Computed values

When interstitial B in monoclinic HfO2 (P21/c) (net spin 1 μB at charge +2 and 0 μB at charge +1, in a metastable form at charge +2) is calculated with hybrid DFT (HSE06) (remark: one charge is never the lowest (negative U); the host also self-traps holes; such values missed their lab check), the emission FWHM at 0 K for hole capture in charge state +1 is 0.58 eV. When a Re atom occupying a Zr lattice site (ReZr) in m-ZrO₂ (net spin 1 μB at charge -2 and 0 μB at charge -3) is calculated with DFT (r2SCAN) (remark: one charge is never the lowest (negative U); the spin is unsure; a lower electronic state was found; one vibration describes it poorly; the host also self-traps holes; such values missed their lab check), the emission FWHM at 0 K for hole capture in charge state -3 is 0.38 eV. When a Pd–H defect pair (Pd(Si)–Hᵢ) in diamond cubic Si (Fd3̄m) (net spin 0 μB at charge +1 and 1 μB at charge 0) is calculated with DD-r2SCAN (remark: such values missed their lab check), the emission FWHM at 0 K for hole capture in charge state 0 is 0.10 eV. We ran hybrid DFT (HSE06) on a Mo atom occupying a Si lattice site (MoSi) in 4H-SiC (P6₃mc) (on the quasi-cubic site of Si, net spin 0 μB at charge +2 and 1 μB at charge +1) (remark: such values missed their lab check) and found that its emission linewidth at 0 K for electron capture by the +2 charge state is 0.40 eV.